Computed values

| Compound | Symmetry | Functional | Calculated E_g (direct) [eV] |
|---|---|---|---|
| Cd3Zn2S2Se3 | R3m, #160 | optPBE-vdW | 0.585 |